Calculations on trigonal MoPd₂Au₂ (No. 164) with r2SCAN meta-GGA yield a reflectance (450 nm) of 58 %, a reflectance (550 nm) of 60 %, a reflectance (633 nm) of 63 % and a reflectance (650 nm) of 64 %. Calculations on orthorhombic Zr₃Zn₅ (No. 38) with r2SCAN meta-GGA yield an absorption of a small sphere in water (400 to 700 nm) of 14 μm²/μm³ and an absorption of a small sphere in water (700 to 1350 nm) of 4.3 μm²/μm³.